Calculated properties

PET-OMAD-S (machine-learned potential) run on monoclinic Pb6S5Te (space group C2/m) finished: lowest zone-centre optic mode frequency (negative when imaginary) = 15.37 cm⁻¹
rVV10 run on H2HgF4 (space group C2/m), at 3 GPa (remark: doubtful: two programs disagree under rVV10) finished: computed E_gap = 2.24 eV